α-quartz SiO2 [#154], phosphorus at the silicon position next to gallium at the silicon position, in its lowest form at each charge | DFT-HSE06 (remark: the supercell may bias an open shell's anisotropy; not checked against measurements) | lowest principal value of the elastic dipole tensor for q = +1, E_F = E_VBM (positive = expansive) -6.2 eV | median eigenvalue of P_ij for q = +1 and E_F = E_v (positive = lattice expansion) 0.4 eV | largest principal elastic dipole component, q = +1, Fermi level referenced to and set at the VBM (positive sign for lattice dilation) 5.1 eV
monoclinic HfO2 [#14], chromium at the hafnium position, charge -1, 3 unpaired electrons, no free-carrier scattering, 1e20 defects/cm³, averaged over directions | r2SCAN + T-matrix and Boltzmann transport (remark: this method missed its lab check on dopants that give free carriers; leaves out scattering by the defect's spin or reorientation; the host's anharmonic force constants fit less well than usual) | LTC at 300 K with the defect modelled solely by its mass difference ΔM 12.3 W/mK
Zn substituting for Hf near the a-HfO2/a-InGaZnO4 interface, 2.6 Å into the amorphous HfO2 from interface 2, at a site bonded to 6 O | TASK (remark: one site in one model; includes a wider rearrangement of the stack; the same calculation in HSE06 missed its lab check) | effective correlation energy U_eff at charge state -1 -0.04 eV
gas-phase dissociative ionization e⁻ + Pt(OH)(acac) → Pt(acac) + OH⁺ + 2 e⁻, acac: acetylacetonato | ωB97M-V//ωB97X-D3(BJ) (remark: not checked against measurements) | minimum energy thermochemically required for the reaction at 0 K 16.52 eV
heterostructure of monolayer GaS on polar monolayer CuBiP2S6, √3×√3 on 1×1 cells, rotated by 30°, the polar layer strained to fit, the polar layer's dipole towards GaS, which lies on its side with the Cu | HSE06 on r2SCAN+rVV10 geometries (remark: not checked against measurements) | E_CBM(GaS) − E_CBM(polar layer) -0.090 eV | lowest conduction-band energy of GaS referred to the vacuum on the polar-layer side of the heterostructure -3.916 eV
cubic Os-Al compound OsAl [#221], indium diffusing by the vacancy mechanism, on Al's site, paired with a vacancy of Al, rich limits set by the pure elements or spontaneous vacancies, ignoring other compounds | RPBE on r2SCAN geometries (remark: the same calculation in r2SCAN missed its lab check; an upper bound; diffusion in real samples may be far faster) | Os-rich activation energy for diffusion via equilibrium vacancies 5.37 eV | Al-rich activation energy for diffusion via equilibrium vacancies 6.10 eV
ZrCl4 adsorbed on fluorinated α-Al2O3(1-102), with 8.2 terminal F and 8.2 bridging F per nm², coverage 0.82 per nm², intact | r2SCAN+rVV10 (remark: partly dissociated, with a bond stretched by over 18%; the surface is metastable, as it has a lower form; a bond of the surface opens) | shortest Zr-F bond length between adsorbate and surface 2.23 Å | shortest Cl-Al bond length between adsorbate and surface 2.15 Å | largest Zr-Cl bond length change upon adsorption 0.537 Å
amorphous indium-zinc oxide (1:2 In:Zn), metal with a share of the trapped electrons at an O vacancy holding one H (charge -1; with two electrons trapped on metals) | HSE06 ΔSCF on r2SCAN geometries (remark: not checked against measurements; a learned potential made the glass; without the cell's charged background, about 0.2 eV higher per unit of positive charge; most sites may ionize in a larger cell; some sites include a lasting rearrangement of the glass; most sites are probably less stable than at charge +1) | lowest Zn 2p binding energy shift among 19 Zn sites with respect to the Zn average in the defect-free film -0.53 eV | Zn 2p chemical shift with respect to the average Zn 2p binding energy in the defect-free film, highest of 19 sites where that atom is zinc 0.77 eV | mean Zn 2p core-level binding-energy shift over the 4 sites bonded to 2 O (relative to the Zn mean in the defect-free film) -0.03 eV | mean Zn 2p core-level binding-energy shift over the 15 sites bonded to 3 O (relative to the Zn mean in the defect-free film) -0.08 eV
interstitial Ag atom in organosilicate glass (SiCOH) with 25% CH2 bridges, charge 0, mean over cells' lowest sites | HSE06 on r2SCAN geometries (remark: not checked against measurements; the glass is a bond-switching model) | E_sol vs. isolated Ag atom 0.04 eV
gaseous ZrCl3(NMe2), name: trichloro(dimethylamido)zirconium | binary-encounter-Bethe (BEB) theory on G0W0 levels//ωB97X-D3(BJ) (remark: not checked against measurements) | ionization rate constant K_iz for Maxwellian electrons at T_e = 2 eV 4.6e-16 m³/s | ionization rate constant K_iz for Maxwellian electrons at T_e = 3 eV 4.3e-15 m³/s | ionization rate constant K_iz for Maxwellian electrons at T_e = 5 eV 3e-14 m³/s | ionization rate constant K_iz for Maxwellian electrons at T_e = 10 eV 1.6e-13 m³/s
reaction NH3* + O* → NH2* + OH* on the Si/Ti-terminated Ti5Si3(0001) surface | r2SCAN+rVV10//rev-vdW-DF2 (remark: not checked against measurements; run without spin, with rev-vdW-DF2's change with spin added; the program warned about an electronic state; an adsorbed atom has sunk below the surface) | ΔE of reaction with adsorbates at infinite separation 0.78 eV
h-BN, interstitial hydrogen atom next to carbon at the nitrogen position, at the measured lattice, charge -1, spin 1/2, about C3v symmetry, nucleus: N with 3 B at 1.44 to 1.45 Å, 5.16 Å from the atom with the most spin, mean of 3 alike | DFT-HSE06 (remark: this charge is never the stable one) | nitrogen-14 hyperfine interaction tensor eigenvalue closest to zero 0.93 MHz | intermediate-magnitude principal value of the ¹⁴N hyperfine tensor 0.94 MHz | principal ¹⁴N hyperfine coupling constant of largest magnitude 1.33 MHz | core contribution to A_iso(¹⁴N) -0.06 MHz
the gas-phase abstraction Pt(acac)2 + NH2 → Pt(CH3C(O)CHC(CH2)O)(acac) + NH3, acac: acetylacetonate | r2SCAN-D4//ωB97X-D3(BJ) (remark: the same calculation in ωB97M-V missed its lab check on activation energies) | ΔH‡(298 K) relative to separated reactants on the doublet surface 0.6 kJ/mol
hexagonal vanadium aluminum carbide V2AlC [#194], manganese diffusing by the vacancy mechanism, on Al's site, paired with a vacancy of Al | PBEsol on r2SCAN geometries (remark: the same calculation in r2SCAN missed its lab check; diffusion in real samples may be far faster) | diffusion activation energy at the equilibrium vacancy concentration, bulk Al reference 3.96 eV
complex of one oxygen vacancy and 2 hydrogen atoms near the a-HfO2/a-SiO2 interface, 2.0 Å into the amorphous HfO2 from interface 1 | DFT-r2SCAN (remark: one site in one model; the defect moves or rebonds away from this site; a lower structure may be missing; not checked against measurements) | E_bind (>0 if bound) with respect to 2 separate H_i at 3.8 Å inside a-HfO2, E_F at the a-HfO2 mid-gap -0.95 eV
*HCHO → *HCO + *H on PF3*-precovered Ir(111), 2.9 PF3* nm⁻², 1.03 nm² cell | RPBE//rev-vdW-DF2 (remark: the saddle is mainly another motion than the bond's breaking) | transition-state energy relative to the adsorbed reactant 0.13 eV | reverse activation energy relative to the separately adsorbed products 0.74 eV
cyclo[C(O)CHCHCHCHCH](ads) → CHCHCHCHCHCO(ads) on Rh(100) | RPBE//rev-vdW-DF2 (remark: not checked against measurements) | ΔE of reaction with adsorbates at infinite separation 0.36 eV
(10-10) face of AlN whose topmost Al atoms each carry one OH and whose topmost N atoms each carry one H, band of the antisymmetric Si-C stretch of CH3 bonded to Si (mixed with the rock of CH3 bonded to Si; 2 modes per cell) at the reacting site after the step O-H* + SiMe3(NMe2) → O-SiMe3* + HNMe2, 0.9 nm² cell | rev-vdW-DF2 (remark: the product may have lower forms) | intensity-weighted harmonic frequency ΣI_iω_i/ΣI_i 663 cm-1
atomic H adsorbed on Mo(321) precovered with 2.4 acac per nm², 1.67 nm² cell, acac: acetylacetonate | optB88-vdW//rev-vdW-DF2 (remark: the same calculation in rev-vdW-DF2 missed its lab check on clean surfaces) | reaction energy of formation from gaseous H2 -0.74 eV
the fourth transition state in the aqueous cleavage of the B-N bond of B(NH2)2-NHB(NH2)2 (a cluster model of boron nitride) by HF2⁻, 3 further explicit waters, etchant at 1 mol/L, associative path; at this point: B-N breaks | B3LYP-D4/C-PCM | length of the B–N bond to the leaving group 2.226 Å | imaginary frequency magnitude 214 cm-1
non-crystalline In–Ga–Zn oxide with [In]:[Ga]:[Zn] = 3:2:1, O atom (bonded to 3 In and 1 Zn; 2.78 Å from the defect) at an O vacancy with one H 3.5 Å away (charge -1; as H on metal; the missing O was bonded to 1 Ga and 3 Zn; the metals nearest to the vacant site are Zn at 1.5 Å, Ga at 1.7 Å, Zn at 2.0 Å, In at 3.3 Å and Ga at 3.5 Å) | HSE06 on r2SCAN geometries (remark: such values missed their lab check; a learned potential made the glass; metals trap two of the electrons, and in HSE06 such forms are almost never as stable as charge +1; the sign means little, as η is near 1) | C_Q(¹⁷O) -1.78 MHz
Y-doped layered hexagonal AlN (8.33% of cation sites, layers held flat), clamped to the wurtzite phase's (0001) plane at +1% biaxial strain, one quasi-random Al44Y4N48 cell | r2SCAN+rVV10 | effective coordination number of aluminum 3.6 | average bond length of Al 1.855 Å | effective coordination number of yttrium 4.5 | average bond length of Y 2.157 Å | effective coordination number of nitrogen 3.5 | average bond length of N 1.862 Å
amorphous InGaZnO4 surface with 6.9 OH groups per nm², band of the bend of OH bonded to Ga (mixed with the rock of CH3 bonded to Si; one mode per cell) at the reacting site after the step O-H* + SiMe3(NMe2) → O-SiMe3* + HNMe2, 1.2 nm² cell | r2SCAN+rVV10 (remark: one small patch, and a learned potential made the glass; the product may have lower forms) | relative weight of the specified vibration in the band 59 %
reaction Co(acac)3* → Co(CH3C(O)CHC(CH2)O)(acac)2* + H* on Co/Si-terminated CoSi(100) precovered with 10.2 H per nm², 1.56 nm² cell, acac: acetylacetonate | r2SCAN+rVV10//rev-vdW-DF2 (remark: the same calculation in rev-vdW-DF2 missed its lab check on clean surfaces' barriers; the slab's lower magnetic state isn't used) | transition-state energy relative to the adsorbed reactant 0.92 eV | E_a,app (from the gas-phase reactant) 0.15 eV
gaseous Zr(SiH3)(OMe)3, name: trimethoxo(silyl)zirconium | G0W0@ωB97X-D3(BJ)//ωB97X-D3(BJ) (remark: not checked against measurements) | E_B of occupied level 13 (numbered from the HOMO, degenerate levels grouped) 37.2 eV
wurtzite GaN [P63mc], S on N's site next to a vacancy of Ga, charge -1, spin 1/2, about C1 symmetry, nucleus: Ga with 4 N at 1.93 to 1.96 Å, 1.93 Å from the atom with the most spin | DFT-HSE06 (remark: the isotropic part lacks core polarization) | principal value of A(⁶⁹Ga) closest to zero -99.0 MHz | intermediate-magnitude principal value of the ⁶⁹Ga hyperfine tensor -102 MHz | largest-magnitude principal value of the ⁶⁹Ga hyperfine tensor -102 MHz
H-terminated Si(111), reaction SiH3CH3(g) + H* → SiH2CH3* + H2(g) (exchange with a surface group; the two bonds swap partners) at a surface Si atom, 1.15 nm² cell | RPBE//r2SCAN+rVV10 (remark: not checked against measurements) | transition-state energy relative to the adsorbed state 2.57 eV | apparent barrier referenced to separated reactants 2.70 eV | ΔE‡_rev (adsorbed products) 2.56 eV | overall energy barrier including desorption (largest rise from any state to a later one) 2.70 eV
scission of surface-bound CHNC into surface-bound CH and CN on the Co/Si termination of CoSi2(110) | r2SCAN+rVV10//rev-vdW-DF2 (remark: not checked against measurements) | ΔE of reaction with adsorbates at infinite separation -0.35 eV
orthorhombic zirconium silicide ZrSi2 [#63], unsupported (010) film with a thickness of 4.71 nm, made, 31 atomic layers, both faces Si-terminated and cut 2.14 Å above the next Zr layer, 300 K, current along [100] | PBEsol + non-self-consistent spin-orbit coupling on rescaled r2SCAN geometries (remark: not checked against measurements) | ballistic conductance per unit width G/W 19.0 G₀/nm | area-specific ballistic conductance G_bal/A 0.315 ×10¹⁵ S/m² | ballistic conductance per area normalized to the bulk value 0.928 | ratio of electrical conductivity to that of the bulk for a common constant relaxation time 0.745
galena (PbS) [#225], rhodium at the lead position | r2SCAN+rVV10 with HSE06 band edges (remark: spin-orbit coupling matters here, and is left out; less sure for a partly filled d or f shell; this method missed its lab check) | (+1/0) thermodynamic transition level above the valence band edge 0.61 eV | (+1/0) thermodynamic transition level below the conduction band edge 0.20 eV
amorphous In-Ga-Zn oxide (In:Ga:Zn = 1:3:2), O atom (bonded to 2 Ga and 1 Zn; 3.45 Å from the defect) at an O vacancy holding one H (charge -1; as H on metal; the missing O was bonded to 2 Ga and 1 Zn; nearest metals Ga at 1.5 Å, Ga at 1.7 Å, Zn at 2.3 Å, Ga at 3.2 Å and Ga at 3.3 Å) | HSE06 on r2SCAN geometries (remark: such values missed their lab check; a learned potential made the glass; metals trap two of the electrons, and in HSE06 such forms are almost never as stable as charge +1) | C_Q(¹⁷O) 4.33 MHz
amorphous-phase Al3O3N, reaction Al-O + HBr → Al-Br + H-O of one molecule with one Al-O bond, at one 1.76 Å bond picked as typical, with the attacked Al bonded to 2 O and 2 N, and the leaving O to 3 Al at angles of 93° and 137° to the bond | r2SCAN+rVV10 (remark: this method missed its lab check on reaction energies; a learned potential made the glass; other bonds change too; the search is unsure in glasses with a metal; the attacked bond doesn't fully break) | Δ_rG at 25 °C and gas partial pressures of 1 bar each 3.62 eV | Δ_rG at 400 °C and gas partial pressures of 1 bar each 4.24 eV | Δ_rG at 900 °C and gas partial pressures of 1 bar each 5.05 eV